amorphous SiO2 with a methylated surface, used as a model of SiOCH, having 2.8 Si-CH3 and 1.4 OH per square nanometer, MoO2Cl2 adsorbed on a full inhibitor layer of acetylacetone (enol) (bound by Hacac + OH* → C5H7O2* + H2O; 0.7 per nm²), surface cell area 1.45 nm², p = 10 Pa; transition-state theory on rev-vdW-DF2//r²SCAN+rVV10 (remark: not checked against measurements; one patch of a glass that a learned potential made; the slab may have a lower form; with estimated vibrations); log10(equilibrium coverage) of the molecularly adsorbed species at 400 °C, as a fraction of sites and with reactions neglected -10.4
amorphous Al2O3 film surface with an areal OH density of 7.2/nm², HfCl4 adsorbed on a full inhibitor layer of ethanol (bound by EtOH + OH* → C2H5O* + H2O; 5.4 per nm²), surface cell area 1.11 nm², p = 10 Pa; transition-state theory on HSE06-D3(BJ)//r²SCAN+rVV10 (remark: not checked against measurements; one patch of a glass that a learned potential made; the slab has a lower form; with estimated vibrations); log10(equilibrium coverage) of the molecularly adsorbed species at 250 °C, as a fraction of sites and with reactions neglected -3.9
bare tungsten(110), WCl5 adsorbed, surface cell area 1.13 nm², p = 10 Pa; transition-state theory on optB88-vdW//r²SCAN+rVV10 (remark: not checked against measurements; a lower, reacted state exists); log10(equilibrium coverage) of the molecularly adsorbed species at 250 °C, as a fraction of sites and with reactions neglected 0.0
bare ruthenium(0001), MoCl5 adsorbed on a full inhibitor layer of acetic acid (bound by AcOH → C2H3O2* + ½ H2; 7.6 per nm²), surface cell area 1.57 nm², p = 10 Pa; transition-state theory on optB88-vdW//r²SCAN+rVV10 (remark: not checked against measurements; each molecule is taken to wait as the bound ion; the adsorbed precursor is ionized, so this holds only at about one per cell; with estimated vibrations); log10(equilibrium coverage) of the molecularly adsorbed species at 400 °C, as a fraction of sites and with reactions neglected -2.2